Rb2CuClF3 (Aea2)
functional: r2SCAN shifted to the HSE06 gap
refractive index at long wavelengths: 1.50
electronic permittivity: 2.26
refractive index at 589 nm: 1.52
birefringence at long wavelengths: 0.027
birefringence at 589 nm: 0.027
Abbe number: 52

FeGa2Se4 (I-4)
functional: r2SCAN shifted to the HSE06 gap
refractive index at long wavelengths: 2.41
electronic permittivity: 5.82
refractive index at 589 nm: 2.54
birefringence at long wavelengths: 0.023
birefringence at 589 nm: 0.022
onset of direct absorption at 1 per μm: 2.68 eV

Cu3(PO4)2 (P-1)
functional: r2SCAN shifted to the HSE06 gap
refractive index at long wavelengths: 1.84
electronic permittivity: 3.40
refractive index at 589 nm: 1.89
birefringence at long wavelengths: 0.194
birefringence at 589 nm: 0.236
Abbe number: 22

grumiplucite (Bi2HgS4)
functional: r2SCAN+rVV10 shifted to the HSE06 gap
refractive index at long wavelengths: 3.17
electronic permittivity: 10.1
refractive index at 589 nm: 3.69
birefringence at long wavelengths: 0.112
birefringence at 589 nm: 0.144
onset of direct absorption at 1 per μm: 2.21 eV

Li4FeWTe2O12 (P1)
functional: r2SCAN+U shifted to the HSE06 gap
refractive index at long wavelengths: 2.26
electronic permittivity: 5.11
refractive index at 589 nm: 2.27
birefringence at long wavelengths: 0.134
birefringence at 589 nm: 0.168
onset of direct absorption at 1 per μm: 1.09 eV

AgCo2F6 (P-1)
functional: r2SCAN+U shifted to the HSE06 gap
refractive index at long wavelengths: 2.67
electronic permittivity: 7.13
refractive index at 589 nm: 1.54
birefringence at long wavelengths: 1.758
birefringence at 589 nm: 1.633
onset of direct absorption at 1 per μm: 0.84 eV

C6H20BGaO (P-1)
functional: r2SCAN+rVV10 shifted to the HSE06 gap
refractive index at long wavelengths: 1.57
electronic permittivity: 2.46
refractive index at 589 nm: 1.58
birefringence at long wavelengths: 0.033
birefringence at 589 nm: 0.035
Abbe number: 57

C9H18ClN (P21)
functional: r2SCAN+rVV10 shifted to the HSE06 gap
refractive index at long wavelengths: 1.62
electronic permittivity: 2.62
refractive index at 589 nm: 1.63
birefringence at long wavelengths: 0.013
birefringence at 589 nm: 0.013
Abbe number: 61

SnSiF6 (Fm-3m)
functional: r2SCAN shifted to the HSE06 gap
refractive index at long wavelengths: 1.48
electronic permittivity: 2.18
refractive index at 589 nm: 1.49
Abbe number: 38
onset of direct absorption at 1 per μm: 6.40 eV
calculated onset above band gap: 0.28 eV

Tl2Ba(SeO3)2 (R-3m)
functional: r2SCAN+rVV10 shifted to the HSE06 gap
refractive index at long wavelengths: 1.73
electronic permittivity: 2.98
refractive index at 589 nm: 1.76
birefringence at long wavelengths: 0.065
birefringence at 589 nm: 0.067
Abbe number: 27

K5TaO4Cl2 (Amm2)
functional: r2SCAN shifted to the HSE06 gap
refractive index at long wavelengths: 1.61
electronic permittivity: 2.59
refractive index at 589 nm: 1.63
birefringence at long wavelengths: 0.007
birefringence at 589 nm: 0.007
Abbe number: 46

Cs2TlAlF6 (Fm-3m)
functional: r2SCAN shifted to the HSE06 gap
refractive index at long wavelengths: 1.60
electronic permittivity: 2.57
refractive index at 589 nm: 1.62
Abbe number: 51
onset of direct absorption at 1 per μm: 7.02 eV
calculated onset above band gap: 0.24 eV